r2SCAN+rVV10 gives Sn-119 Moessbauer spectrometry of monoclinic Au₃Sn₂Bi₂ [No. 12] a Sn Mössbauer shift δ (w.r.t. CaSnO₃ or SnO₂) of 2.23 mm/s, a quadrupolar splitting for Sn of -0.79 mm/s, an electric field gradient (EFG) Vzz at tin nuclei of 8.88 ×10²¹ V/m² and a Sn quadrupolar asymmetry parameter ηQ of 0.66.
r2SCAN meta-GGA predicts that the 119Sn Mössbauer spectrum of Sc3PtAl3Sn2 [P-62m] has a Sn Mössbauer shift δ (w.r.t. CaSnO₃ or SnO₂) of 1.69 mm/s, a quadrupolar splitting for Sn of 0.94 mm/s, an electric field gradient (EFG) Vzz at tin nuclei of -11.3 ×10²¹ V/m² and a Sn quadrupolar asymmetry parameter ηQ of 0.00.
r2SCAN meta-GGA gives the 119Sn Mössbauer spectrum of Tb2Pd2Sn [P4/mbm] a Sn Mössbauer shift δ (w.r.t. CaSnO₃ or SnO₂) of 1.83 mm/s, a quadrupolar splitting for Sn of -0.74 mm/s, an electric field gradient (EFG) Vzz at tin nuclei of 8.88 ×10²¹ V/m² and a Sn quadrupolar asymmetry parameter ηQ of 0.00.
r2SCAN+rVV10 predicts that Sn-119 Moessbauer spectrometry of monoclinic KTl₂SnBr₆ [No. 14] has a Sn Mössbauer shift δ (w.r.t. CaSnO₃ or SnO₂) of 2.82 mm/s, a quadrupolar splitting for Sn of -0.06 mm/s, an electric field gradient (EFG) Vzz at tin nuclei of 0.73 ×10²¹ V/m² and a Sn quadrupolar asymmetry parameter ηQ of 0.55.
r2SCAN meta-GGA gives Sn-119 Moessbauer spectrometry of rhombohedral NiSnF₆ [No. 148] a Sn Mössbauer shift δ (w.r.t. CaSnO₃ or SnO₂) of -0.32 mm/s, a quadrupolar splitting for Sn of 0.08 mm/s, an electric field gradient (EFG) Vzz at tin nuclei of -0.98 ×10²¹ V/m² and a Sn quadrupolar asymmetry parameter ηQ of 0.00.
r2SCAN meta-GGA gives Sn-119 Moessbauer spectrometry of tetragonal Ag₃Sn [No. 139] a Sn Mössbauer shift δ (w.r.t. CaSnO₃ or SnO₂) of 2.11 mm/s and a quadrupolar splitting for Sn of -0.02 mm/s.
r2SCAN meta-GGA predicts that the 119Sn Mössbauer spectrum of ZrNi4Sn [F-43m] has a Sn Mössbauer shift δ (w.r.t. CaSnO₃ or SnO₂) of 1.42 mm/s and a quadrupolar splitting for Sn of 0.00 mm/s.
r2SCAN meta-GGA gives the 119Sn Mössbauer spectrum of La3NiRh2In2Sn [Amm2] a Sn Mössbauer shift δ (w.r.t. CaSnO₃ or SnO₂) of 1.79 mm/s, a quadrupolar splitting for Sn of 0.84 mm/s, an electric field gradient (EFG) Vzz at tin nuclei of -9.20 ×10²¹ V/m² and a Sn quadrupolar asymmetry parameter ηQ of 0.80.
r2SCAN meta-GGA predicts that the 119Sn Mössbauer spectrum of La6Rh2Sn [C2/m] has a Sn Mössbauer shift δ (w.r.t. CaSnO₃ or SnO₂) of 1.93 mm/s, a quadrupolar splitting for Sn of 0.36 mm/s, an electric field gradient (EFG) Vzz at tin nuclei of -4.22 ×10²¹ V/m² and a Sn quadrupolar asymmetry parameter ηQ of 0.49.
r2SCAN meta-GGA predicts that Sn-119 Moessbauer spectrometry of monoclinic LiNpSn₂Br₈ [No. 10] has a Sn Mössbauer shift δ (w.r.t. CaSnO₃ or SnO₂) of 4.18 mm/s, a quadrupolar splitting for Sn of -0.42 mm/s, an electric field gradient (EFG) Vzz at tin nuclei of 4.46 ×10²¹ V/m² and a Sn quadrupolar asymmetry parameter ηQ of 0.91.
r2SCAN meta-GGA predicts that Sn-119 Moessbauer spectrometry of tetragonal Pt₆GaSn [No. 121] has a Sn Mössbauer shift δ (w.r.t. CaSnO₃ or SnO₂) of 1.38 mm/s, a quadrupolar splitting for Sn of 0.07 mm/s, an electric field gradient (EFG) Vzz at tin nuclei of -0.88 ×10²¹ V/m² and a Sn quadrupolar asymmetry parameter ηQ of 0.00.
r2SCAN meta-GGA predicts that Sn-119 Moessbauer spectrometry of tetragonal CrSnF₄ [No. 109] has a Sn Mössbauer shift δ (w.r.t. CaSnO₃ or SnO₂) of 4.31 mm/s, a quadrupolar splitting for Sn of 0.59 mm/s, an electric field gradient (EFG) Vzz at tin nuclei of 6.21 ×10²¹ V/m² and a Sn quadrupolar asymmetry parameter ηQ of 1.